Within GGA-PBEsol, a 6-atom W cluster on monolayer MoTe2 (lowest form found, unreacted with the surface) (remark: the same calculation in r2SCAN+rVV10 missed its lab check; an atom lies within the surface; includes the cost of raising sunken adatoms to the surface; rests on an intact structure that is metastable against reacting with the surface) is found to have a binding energy per atom relative to isolated adatoms (positive = bound) of 0.38 eV and a dissociation energy for loss of one atom as an isolated adatom of 1.92 eV.
Within r2SCAN+rVV10, a gain peak (mostly the rock of CH3 bonded to N) in the infrared difference spectrum (after less before, reacting groups only, field normal to the surface, 20 cm-1 line width) of the step O-Hf(C5H5)(NMe2)2* → O-HfH(C5H5)(NMe2)* + MeN=CH2 (earlier: HfCp(NMe2)3 binds at O-H and loses NMe2 as HNMe2) on α-cristobalite SiO2(101) with 4.9 single silanols per nm² (1.6 nm² cell) (remark: such values missed their lab check in r2SCAN+rVV10; the product may have lower forms) is found to have a harmonic wavenumber of 1286 1/cm.
A surface Zn atom (bonded to 5 O; 1.2 Å below the adsorbate-free surface's top heavy atom; one of 2 alike) beside reacted EtSH (split into C2H5S (on Zn) and H (on O)) on hydroxylated (0001) surface of wurtzite ZnO with 5.6 bridging OH groups per nm² (coverage 0.92 per nm²) was studied in HSE06 ΔSCF on r2SCAN+rVV10 geometries (remark: its lab check passed, but had no case like this; the slab has an unscreened polarization field; the slab's own field lowers the top's lines by roughly 0.2 eV against the substrate's; other products may be lower), where its ΔE$_B$(Zn 2p3/2) relative to the substrate line equals 0.23 eV.
Within HSE06 band edges on the r2SCAN+rVV10 line-up, a shorted metal-ferroelectric-metal structure of Pca2_1 HfO$_2$(111) with W-terminated WN(0001) as top and bottom electrodes (6 cation planes thick, NiAs-type WN strained to fit the film, abrupt single-domain model, polarization counted from cubic fluorite) (remark: this method missed its lab check; the electrode is strained by up to 5.0%) is found to have a Schottky barrier for electrons Φ$_{Bn}$ (P away from the contact) of 2.05 eV, a Φ$_n$ (P pointing toward the interface) of 2.77 eV, a Schottky barrier for holes Φ$_{Bp}$ (P away from the contact) of 4.07 eV and a hole Schottky barrier height with polarization pointing toward the interface of 3.35 eV.
monoclinic (P21/c) Hf0.5Zr0.5O2 with Ca on 3.12% of the cation sites and compensating vacancies on 1.56% of the O sites (clamped to the polar phase's (111) plane at +3% biaxial strain, in its own lowest orientation, one quasi-random Zr16Hf15CaO63 cell) was studied in r2SCAN+rVV10, where its average AIM (Bader) charge of Ca equals 1.57 e, its average AIM (Bader) charge of Hf equals 2.72 e, its average AIM (Bader) charge of Zr equals 2.68 e and its average AIM (Bader) charge of O equals -1.35 e.
Within r2SCAN + a Boltzmann size-effect model, PdY in Cmcm, no. 63 ((011) top surface, current in that plane and perpendicular to [100], single crystal with fully diffuse surfaces) (remark: not checked against measurements; its bulk resistivity comes from a calculation that missed its lab check) is found to have a 295 K resistivity of a square nanowire, 5 nm × 5 nm cross-section of 71.5 μΩ·cm, a 295 K resistivity of a square nanowire, 10 nm × 10 nm cross-section of 46.7 μΩ·cm and a 295 K resistivity of a square nanowire, 20 nm × 20 nm cross-section of 34.7 μΩ·cm.
Within HSE06-D3(BJ)//r2SCAN+rVV10, the reaction O-H* + HfCp2Me2 → O-Hf(C5H5)2Me* + CH4 (HfCp2Me2 = bis(cyclopentadienyl)dimethylhafnium) on amorphous Ta$_2$O$_5$ surface with an OH density of 4.7 nm⁻² (1.27 nm² cell) (remark: r2SCAN+rVV10 missed its lab check on barriers; one patch of a glass that a learned potential made; the saddle covers only part of the step; the slab has a lower form) is found to have a transition-state energy relative to the adsorbed state of 0.46 eV and a ΔE‡ relative to the separated reactants of -1.12 eV.
the gas-phase reaction MoF5 + NH3 → MoF4(NH2) + HF was studied in ωB97M-V//PBE0-D3(BJ) (remark: not checked against measurements), where its enthalpy change of the reaction at 298 K equals -20.2 kJ/mol, its Δ$_r$G (298 K, 1 bar) equals -15 kJ/mol, its Δ$_r$G (500 K, 1 bar) equals -12 kJ/mol and its Δ$_r$G (700 K, 1 bar) equals -12 kJ/mol.
a 2-atom W cluster on W(110), with half a layer of O in threefold hollows (2×1) (lowest form found, including any reaction with the surface) was studied in r2SCAN+rVV10 (remark: this method missed its lab check; it reacts with the surface, and a lower structure may well be missing), where its binding energy per atom relative to isolated adatoms (positive = bound) equals 0.84 eV, its formation energy per metal atom (reference: bulk metal) equals 1.69 eV and its cohesive energy per atom of the adsorbed cluster, including its bonding to the surface, vs. free atoms (positive = bound) equals 6.66 eV.
Within PBEsol on r2SCAN+rVV10 geometries, Y in place of Hf at the 180° domain wall on (100) in polar orthorhombic (Pca21) Hf0.5Zr0.5O2 (with the tetragonal pattern reversed and the polar layers in register, cations ordered in planes that alternate along c, charge -1, defect at (0, 0, 0) of the non-polar parent's cell, one defect per 51 Å² of wall, wall moving with oxygen crossing the cation plane) (remark: not checked against measurements; uncorrected for its images' field, which can attract the wall) is found to have a barrier to the wall stepping through the defect in the more favorable direction of 0.025 eV, a harder-direction activation barrier for a domain-wall step across the defect of 0.169 eV, an overall energy barrier for the domain wall to pass the defect, easier direction of 0.247 eV and a largest overall uphill energy for the domain wall to get past the defect, harder of the two directions of 0.253 eV.
Mg on Hf's site in monoclinic HfO2 in P21/c (charge -1, spin 1/2, about C1 symmetry, nucleus: O with 3 Hf at 2.04 to 2.18 Å, 2.71 Å from the atom with the most spin) was studied in DD-PBE0 on HSE06 geometries (remark: this charge is never the stable one), where its isotropic part of the ¹⁷O hyperfine tensor equals -10.1 MHz, its axial component of the ¹⁷O hyperfine tensor, (A∥ − A$_{iso}$)/2 equals -8.53 MHz and its net unpaired spin inside the atomic Voronoi polyhedron equals 0.048 electrons.
Within GGA-PBEsol, CaGeO$_3$ perovskite (stress-free, space group Pnma, pseudocubic axes a ≤ b ≤ c, single domain at 0 K and fixed strain) is found to have a smallest principal static dielectric constant ε$_s$,min of 18.5, a principal static dielectric constant ε$_2$ (ε$_1$ ≤ ε$_2$ ≤ ε$_3$) of 20.0 and a static relative permittivity ε$_r$ (maximum principal value) of 20.1.